Simulation summary

Calculations on CaTl2GeSe4 [I-42m] (using the CaTl2SiSe4 cell parameters) with PBEsol yield a calculated lowest direct band-gap energy E_dir of 0.467 eV.
Calculations on AlInGa2S4Se2 [P1] with DD-RSH-CAM yield a calculated lowest direct band-gap energy E_dir of 2.236 eV.